Computed values

With r2SCAN, we obtain for GaAl₂N₃ (space group Imm2) a formation energy per atom of -1.29 eV/atom.

Calculations on Ir₄Cu₃ (space group R3) with PBEsol yield an electronic DOS in a window of about ±0.2 eV centered on the Fermi energy of 0.966 states/eV per atom, a Hill shear modulus of 113.8 GPa, a Hill-averaged Young's modulus of 300.6 GPa, a C11 of 474.9 GPa, a C12 of 205.5 GPa and a C13 of 179.0 GPa.

Calculations on V₃PtN (space group Pm3̄m) with SevenNet-0 (machine-learned potential) yield a lowest q = 0 optical phonon frequency ν_opt (minus sign if imaginary) of 69.88 cm-1.

With PBEsol, we obtain for BaLaIn₂ (space group P4/mmm) a lowest q = 0 optical phonon frequency ν_opt (minus sign if imaginary) of 65.60 cm-1.